ScPo (P63/mmc) / HSE06 (remark: without LO-TO splitting) / highest-frequency Γ mode without LO–TO splitting 180 1/cm
As1 Mo2 Ni1 (P2_1/m) / MACE-MPA-0 (machine-learned potential) (remark: without LO-TO splitting) / highest-frequency Γ mode without LO–TO splitting 223 1/cm
Bi1 S1 Sc1 (P4/nmm) / PBEsol (remark: without LO-TO splitting) / highest-frequency Γ mode without LO–TO splitting 309 1/cm
Cd1 Fe6 Si1 (R-3m) / PET-OMat-S (machine-learned potential) (remark: without LO-TO splitting) / highest-frequency Γ mode without LO–TO splitting 375 1/cm
Br1 Cl2 Cs3 (P-6m2), uniaxially strained by +1.6% along [0001], zero transverse strain / PBEsol (remark: without LO-TO splitting) / highest-frequency Γ mode without LO–TO splitting 142 1/cm
Al3 Np1 (Pm-3m), uniaxially strained by +1.5% along [110] / SevenNet-0 (machine-learned potential) (remark: not the ground state; without LO-TO splitting) / highest-frequency Γ mode without LO–TO splitting 218 1/cm
Mg4Co (Ibam) / EAM (force field) (remark: doubtful: it relaxed to a cell whose proportions differ from the given one's by over 8%; without LO-TO splitting) / highest-frequency Γ mode without LO–TO splitting 288 1/cm
Cd4 S7 Sn3 (Imm2) / PET-OMAD-S (machine-learned potential) (remark: without LO-TO splitting) / highest-frequency Γ mode without LO–TO splitting 243 1/cm
Cl1 O4 Sb2 Y1 (P4/mmm) / SevenNet-l3i5 (machine-learned potential) (remark: without LO-TO splitting) / highest-frequency Γ mode without LO–TO splitting 513 1/cm
Ag4 Ge1 S8 Ti1 Zn2 (C2) / SevenNet-0 (machine-learned potential) (remark: without LO-TO splitting) / highest-frequency Γ mode without LO–TO splitting 382 1/cm
Pb2SnTiO6 (P4mm) / SevenNet-l3i5 (machine-learned potential) (remark: without LO-TO splitting) / highest-frequency Γ mode without LO–TO splitting 704 1/cm
Ge4 Se1 Te3 (Pm) / LDA (remark: without LO-TO splitting) / highest-frequency Γ mode without LO–TO splitting 169 1/cm